{"compound": "a-In-Zn-O (cation ratio In:Zn = 5:1)", "system": "In atom (bonded to 5 O at 2.07 to 2.23 Å), quenched, defect-free, sample ID 2", "method": "r2SCAN", "remark": "such values missed their lab check, which had only other elements; a learned potential made the glass", "¹¹⁵In quadrupole coupling C_Q (eQV_zz/h) [MHz]": 144, "electric-field-gradient (EFG) asymmetry η": 0.35}
{"compound": "[Mn(OH)₂(H₂O)₄]⁺ cation in water", "system": "octahedral coordination, spin multiplicity 5", "method": "B3LYP-D4/C-PCM with no outer waters", "length of the Mn–O(H) bond [Å]": 1.849, "d_min(Mn–OH2) [Å]": 2.139, "greatest manganese–oxygen bond length to an aqua ligand [Å]": 2.171}
{"compound": "Al_4 cluster on monolayer MoS₂", "system": "lowest-energy structure found, unreacted with the surface", "method": "PBEsol", "remark": "the same calculation in r2SCAN+rVV10 missed its lab check", "energy gain per atom on clustering of isolated adatoms (positive if clustering is favourable) [eV]": 0.67, "E_f/atom, referenced to the bulk metal [eV]": 1.49, "mean adsorption energy per atom relative to free atoms (positive = exothermic) [eV]": 2.32, "E_2 + E_2 − EN (adsorbed clusters, N the total number of atoms) [eV]": 1.61}
{"compound": "RuCpEt(CO)2 adsorbed on β-Si3N4(0001) with 6.0 F and 6.0 NH per nm²", "system": "coverage 0.67 per nm², intact", "method": "HSE06-D3//r2SCAN+rVV10", "remark": "not checked against measurements", "binding energy to the surface (negative if bound) [eV]": -0.69}